ZrCoGa5 [P4/mmm] by r²SCAN -> shear modulus 63 GPa, Young's modulus 161 GPa
Ni2BeF6 [No. 136] by r²SCAN -> shear modulus 53 GPa, Young's modulus 140 GPa
PtNiNb [No. 40], spin-restricted by r²SCAN -> shear modulus 72 GPa, Young's modulus 195 GPa
SnNi2Lu2 [No. 127] by r²SCAN -> shear modulus 43 GPa, Young's modulus 113 GPa
CoScSi [No. 129] by r²SCAN -> shear modulus 82 GPa, Young's modulus 202 GPa
TlHgPd2Rb [No. 119] by r²SCAN -> shear modulus 13 GPa, Young's modulus 36 GPa
Th2CN [No. 141] by r²SCAN -> shear modulus 89 GPa, Young's modulus 228 GPa
Ga7Li2 [No. 160] by r²SCAN -> shear modulus 44 GPa, Young's modulus 105 GPa
M'-europium orthotantalate by r²SCAN -> shear modulus 73 GPa, Young's modulus 189 GPa
BaPbF4 [P4/mmm] by r²SCAN -> shear modulus 25 GPa, Young's modulus 67 GPa
FeLiP2S6 [No. 5] by r2SCAN+rVV10 -> shear modulus 19 GPa, Young's modulus 47 GPa
GaCuI4 [No. 82] by r²SCAN -> shear modulus 7 GPa, Young's modulus 17 GPa
Rb3Te2S [No. 189] by r2SCAN+rVV10 -> shear modulus 7 GPa, Young's modulus 18 GPa
MoZr4SiB2 [No. 140] by r²SCAN -> shear modulus 84 GPa, Young's modulus 213 GPa
Mo4TaSb2 [No. 139], spin-restricted by r²SCAN -> shear modulus 46 GPa, Young's modulus 117 GPa
Pd2Ti2Mg [No. 139] by r²SCAN -> shear modulus 53 GPa, Young's modulus 139 GPa
C11b CuZr2 by GGA-PBE -> shear modulus 47 GPa, Young's modulus 122 GPa
BeCu2YSi [No. 107] by GGA-PBE -> shear modulus 64 GPa, Young's modulus 160 GPa
InHgRbF6 [No. 47] by r2SCAN+rVV10 -> shear modulus 13 GPa, Young's modulus 34 GPa
A15 IrV3 by GGA-PBE -> shear modulus 123 GPa, Young's modulus 316 GPa
TlAgTe [Pnma] by r2SCAN+rVV10 -> shear modulus 12 GPa, Young's modulus 33 GPa
α-beryllium sulfate by r²SCAN -> shear modulus 37 GPa, Young's modulus 83 GPa
Al2MgScB2C2 [No. 156] by r²SCAN -> shear modulus 104 GPa, Young's modulus 256 GPa
CdCsSbTe3 [No. 63] by r2SCAN+rVV10 -> shear modulus 15 GPa, Young's modulus 36 GPa